When RuO4 adsorbed on a full inhibitor layer of 1-hexyne (bound by BuCCH → C6H9* + ½ H2; 6.1 per nm²) on clean copper (111) surface (1.48 nm² supercell) is calculated with r2SCAN+rVV10 (remark: not checked against measurements; it binds more strongly between the inhibitors; the adsorbed precursor is ionized, so this holds only at about one per cell), the energy change on adsorption of the intact molecule (negative if bound) is -1.09 eV. When random substitution of nitrogen by carbon in TiN [Fm3̄m, no. 225] (24% of N sites, equivalent to 12.0 per 100 total lattice sites) is calculated with PBEsol, the minimum C–C nearest-neighbor distance is 2.98 angstrom, the minimum interatomic distance r_min for C-N pairs is 2.96 angstrom, the minimum interatomic distance r_min for C-Ti pairs is 2.08 angstrom, the minimum N–N nearest-neighbor distance is 2.95 angstrom, the minimum interatomic distance r_min for N-Ti pairs is 2.09 angstrom and the minimum Ti–Ti nearest-neighbor distance is 2.95 angstrom. We ran r2SCAN+rVV10 on the reaction SiH3(g) + Cl* → SiH3Cl(g) (abstraction by a radical) at a surface Si atom that is rebonded to a step on Cl-passivated Si(001)-(2×1) with rebonded SB step edges (4.73 nm² surface cell) (remark: this method missed its lab check on barriers; a barrierless path may exist; an electron probably moves on adsorption; the surface has already gained unpaired spins) and found that its E_a from the adsorbed state is 0.17 eV. When a P dopant on an Al site (P_Al) in AlN (charge -2, atom: Al with 5 N at 1.93 to 2.07 Å, 4.6 Å from the defect) is calculated with r²SCAN, the QTAIM atomic charge of Al in the ground state is 2.42 e and the change in Al Bader charge relative to the perfect crystal is 0.02 e. We ran r2SCAN+rVV10//rev-vdW-DF2 on HF adsorbed on Al/Co-terminated CoAl(110) (remark: the same calculation in rev-vdW-DF2 missed its lab check; the slab's lower magnetic state isn't used) and found that its chemisorption or physisorption energy (negative if bound) is -0.25 eV. When the isolated neutral Ar–Sr diatomic system (lowest-lying state found, rV(r)/(Z_1Z_2) in atomic units) is calculated with scalar-relativistic r2SCAN (remark: not checked against measurements), the screening function at an interatomic distance of 0.25 Å is 0.191, the screening function at an interatomic distance of 0.3 Å is 0.150, the screening function at an interatomic distance of 0.35 Å is 0.122, the screening function at an interatomic distance of 0.4 Å is 0.100, the screening function at an interatomic distance of 0.45 Å is 0.0806 and the screening function at an interatomic distance of 0.5 Å is 0.0652. When a Zn atom (bonded to 4 O; to 5 O without the defect; 2.67 Å from the defect) at an O vacancy (charge +2; the missing O was bonded to 2 In and 1 Zn; nearest metals In at 2.2 Å, Ga at 2.4 Å, Zn at 2.7 Å, Ga at 3.0 Å and In at 3.0 Å) in amorphous InGaZnO₄ (a-InGaZnO₄) is calculated with r²SCAN (remark: not checked against measurements; a learned potential made the glass; without the cell's charged background, about 0.2 eV higher per unit of positive charge; with the core hole its sign may differ), the initial-state Zn 1s core-level binding energy shift relative to the Zn average in the defect-free film is -0.58 eV and the initial-state chemical shift of the Zn 1s XPS binding energy from the same atom's defect-free value is -0.31 eV. We ran RPBE//r2SCAN+rVV10 on the reaction Si2H6(g) + Cl* → SiH3* + SiH3Cl(g) (exchange with a surface group; the two bonds swap partners) at a surface Ge atom on Ge(111) surface with Cl termination (1.25 nm² surface cell) (remark: not checked against measurements) and found that its adsorption energy prior to reaction, negative for binding is 0.17 eV and its overall reaction energy, from separated reactants to separated products is -0.52 eV. When the reaction Ir(acac)(CO)2(g) + SiH2Cl2(g) → IrSi(s) + CH3C(O)CHCCH2(g) + 1/2 CO2(g) + 3/2 CO(g) + 2 HCl(g) + 1/2 H2O(g) (acac: acetylacetonate) is calculated with ωB97M-V with measured sublimation enthalpies and rev-vdW-DF2's formation energy of the solid (remark: this method missed its lab check), the enthalpy change of the reaction at 298 K is 2.11 eV. When the gas-phase abstraction Ir(acac)(CO)2 + NH2 → Ir(CH3C(O)CHC(CH2)O)(CO)2 + NH3 (acac: acetylacetonate) is calculated with ωB97X-D3(BJ), the reaction entropy ΔS_r (298 K, 1 bar) is 0.0 J/(mol K) and the vibrational zero-point term in Δ_rH is 5.3 kJ mol⁻¹. We ran r2SCAN on r2SCAN+rVV10 geometries on Mn dopant on the Ti sublattice at the (100)-plane 180° domain wall in tetragonal PbTiO₃ (pseudomorphic to SrTiO₃, q = 0, defect coordinates (0.5, 0.5, 0.5) referred to the non-polar parent structure, defect coverage of one per 65 Å² of wall, planar wall displacement) (remark: not checked against measurements) and found that its activation energy for the domain wall to step through the defect (easier direction) is 0.366 eV, its harder-direction activation barrier for a domain-wall step across the defect is 0.366 eV, its overall activation energy for the domain wall to cross the defect, easier direction is 0.434 eV, its ΔE_barrier for the DW to pass the defect, overall, harder direction is 0.435 eV and its E_b of the pristine domain wall (same wall area) is 0.330 eV. We ran PBEsol on ScAlGe [Cmcm, no. 63] (r²SCAN geometry, a < c < b setting) and found that its average Fermi velocity is 6.09 ×10⁵ m/s. We ran B2GP-PLYP-D3(BJ)//ωB97X-D3(BJ) on dissociative electron attachment to gas-phase Fe(CO)₃ producing Fe(CO)₂⁻ and CO (remark: not checked against measurements; spin-contaminated; a ground state's spin is unsure) and found that its 0 K thermochemical threshold energy is 1.19 eV. We ran r2SCAN+rVV10 on one Cs atom on suspended graphene with a tetravacancy of one C and its three nearest neighbours, mono-H-terminated at all 6 rim atoms (at the saddle point for penetration through the sheet) and found that its magnitude of z relative to the sheet midplane is 0.48 angstrom, its QTAIM charge of Cs is 0.81 e, its atomic moment of cesium by Hirshfeld analysis is 0.03 μ_B, its total magnetization is 1 μ_B, its shortest Cs–H interatomic distance is 2.45 angstrom and its shortest Cs–C interatomic distance is 2.83 angstrom. We ran HSE06 at r2SCAN's lattice on a pair made of a Si dopant on a Hf site and a Si dopant on a Hf site (Si_Hf–Si_Hf) in m-HfO₂ (charge -2, C1 symmetry, local vibrational mode: the 2nd highest of 2, mainly a stretch of O-Si) (remark: its lab check passed, but had no case like this; may lie within the host's longitudinal optical band) and found that its vibrational frequency in the harmonic approximation is 867 cm^-1. When InCl₃ adsorbed on Ru(0001) precovered with 1 ML H in fcc hollows (not dissociated, surface concentration 0.99E14 cm-2) is calculated with vdW-DF2 (remark: not checked against measurements; counts from the monomer, though the vapour can be largely dimers), the E_slab+ads − E_slab − E_ads,free is -0.66 eV. We ran PBEsol on La on Ga's site in β-Ga2O3 [C2/m] (octahedral Ga site, neutral) and found that its on-site IFC of La (softest axis) is 13.4 eV/Å², its on-site force constant of La along the intermediate principal axis is 17.5 eV/Å² and its on-site force constant of La along the stiffest direction is 22.3 eV/Å². We ran transition-state theory with Eckart tunneling on ωB97M-V//ωB97X-D3(BJ) on the gas-phase reaction HfCpCl3 + Si(CH3)(OSiH3)3 → Hf(CH3)CpCl2 + SiCl(OSiH3)3 (second reactant: a molecular model of a methyl; surface modeled: a low-k organosilicate) (remark: not checked against measurements; another of the model's groups binds in the highest saddle, which may lie too low) and found that its log10 k at 100 °C (high-pressure limit, k in cm³ molecule⁻¹ s⁻¹) is -39.8, its log10 k at 200 °C (high-pressure limit, k in cm³ molecule⁻¹ s⁻¹) is -35.3, its log10 k at 300 °C (high-pressure limit, k in cm³ molecule⁻¹ s⁻¹) is -32.2 and its log10 k at 400 °C (high-pressure limit, k in cm³ molecule⁻¹ s⁻¹) is -30.1. When Cu_Al substitutional defect at the coincidence-site interface of RuAl(110) and TiN(111) with Ti termination of TiN (most compressed Al site substituted (one solute per 1.64 nm²), 13:21 commensurate cells, misorientation 11.3°, TiN strains 1.7% and -1.2%) is calculated with r²SCAN (remark: not checked against measurements; an idealized interface, with no sites tried inside the TiN), the ΔE_seg from a substitutional site in bulk RuAl (negative = attractive) is -0.14 eV. We ran r2SCAN on HSE06 geometries on a phosphorus–gallium divacancy (V_P–V_Ga) in GaP (charge -3, spin 1/2, about Cs symmetry, nucleus: Ga with 3 P at 2.42 to 2.53 Å and 1 Ga at 2.82 Å, 3.46 Å from the atom with the most spin, mean of 2 alike) and found that its Voronoi spin population of the atom is 0.048 electrons. When single Ti adatom on a freestanding 1T-ZrS₂ monolayer is calculated with r2SCAN+rVV10 (remark: such values missed their lab check), the (+2/+1) double donor level above the valence band is 0.65 eV, the (+2/+1) double donor level below the conduction band is 0.88 eV, the vacuum-aligned ε(+2/+1) is -6.15 eV, the (+1/0) donor level above the valence band is 1.24 eV, the (+1/0) donor level below the conduction band is 0.30 eV and the vacuum-aligned ε(+1/0) is -5.56 eV. We ran optB86b-vdW on bilayer α-In₂Se₃ with AbBcA BaCcB stacking (tetrahedral sides facing away from each other) (2 GPa out-of-plane compression, bottom-to-top site notation, anions capitalized) (remark: not checked against measurements; a layer's own planes slip at some shifts, so it may keep its form only by symmetry; sensitive to the choice of valence shells) and found that its interlayer separation measured between the facing planes of atoms is 2.651 angstrom. We ran HSE06 on oxygen vacancy (V_O) close to the interface between amorphous Al₂O₃ and amorphous In₃GaZn₂O₈ (at a depth of 2.0 Å in amorphous Al₂O₃ from interface 1, with 2 Al and 1 In nearest neighbors, E_F = E_VBM of a-In₃GaZn₂O₈, relative to molecular O₂) (remark: one site in one model; a nearby site is lower; a lower state of another sort isn't counted; a lower structure may be missing; not checked against measurements) and found that its formation energy (q = +2) is -0.96 eV. When the gas-phase dissociation YCl2(OMe) → YCl2 + OCH3 is calculated with ωB97M-V//ωB97X-D3(BJ) (remark: not checked against measurements), the BDE at 0 K is 5.06 eV.